First-principles data

Formula  Symmetry  Case  Method  Remark  Result
TaPd5  Cmmm  (010) surface  RPBE  -  ΔE_O (RPBE) 1.52 eV; RPBE adsorption energy of CO -0.77 eV; RPBE adsorption energy difference ΔE_O − ΔE_CO 2.299 eV
Ba-Mg-Cu compound BaMg5Cu2  Immm  (103) face  RPBE  -  ΔE_O (RPBE) -1.69 eV
C15 HfW2  -  -  RPBE  -  ΔE_O (RPBE) -3.01 eV
MgPt5As  P4/mmm  (001) surface  RPBE  -  ΔE_O (RPBE) 1.661 eV; RPBE adsorption energy of OOH 3.98 eV; RPBE adsorption energy difference ΔE_O − ΔE_OOH -2.32 eV
NbAs (niobium arsenide)  I4_1md  (001) face, slab: large  RPBE  -  ΔE_O (RPBE) -2.005 eV
hexagonal Mn3Ge  P63/mmc  (10-10) surface  RPBE  -  ΔE_O (RPBE) -0.83 eV; ΔE_N (RPBE) -1.01 eV; nitrogen adsorption energy minus oxygen adsorption energy calculated with the RPBE functional -0.176 eV
As2Cu2O7 (110) surface  C2/c  -  RPBE  relaxed again to an a axis 8% longer than its try's  ΔE_O (RPBE) 3.52 eV; ΔE_Cl (RPBE) 0.89 eV; oxygen adsorption energy minus chlorine adsorption energy calculated with the RPBE functional 2.63 eV
Cd2GeP4 (001) surface  Pnma  -  RPBE  -  ΔE_O (RPBE) 0.18 eV; RPBE adsorption energy of CO -0.04 eV; RPBE adsorption energy difference ΔE_O − ΔE_CO 0.23 eV
Pd5CdS (palladium cadmium sulfide)  P4/mmm  (001) face, slab: large  RPBE  -  ΔE_O (RPBE) 1.32 eV; RPBE adsorption energy of OH 0.97 eV; RPBE adsorption energy difference ΔE_O − ΔE_OH 0.35 eV
Fe2Co3Ge  Cmmm  (010) surface, slab: large  RPBE  -  ΔE_O (RPBE) -0.424 eV
η-Hf3N2  R-3m  (01-15) surface  RPBE  -  ΔE_O (RPBE) -3.33 eV
BNZr2 (10-14) surface  R-3m  slab: large  RPBE  -  ΔE_O (RPBE) -1.815 eV
K2Cu2Te5 (potassium copper telluride)  Cmcm  (010) face  RPBE  relaxed again to a volume 11% larger than its try's  ΔE_O (RPBE) 1.161 eV; RPBE adsorption energy of OOH 3.47 eV; RPBE adsorption energy difference ΔE_O − ΔE_OOH -2.31 eV
YFe5B2 (yttrium iron boride)  Immm  (001) face, slab: large  RPBE  -  ΔE_O (RPBE) -1.593 eV
La-Al-Sn compound La3Al2Sn2  Immm  (001) face  RPBE  -  ΔE_O (RPBE) -1.80 eV
Li-Cu-In compound LiCuIn4  I422  (110) face  RPBE  relaxed again to a volume 9% larger than its try's  ΔE_O (RPBE) 0.26 eV; RPBE adsorption energy of CO -0.24 eV; RPBE adsorption energy difference ΔE_O − ΔE_CO 0.50 eV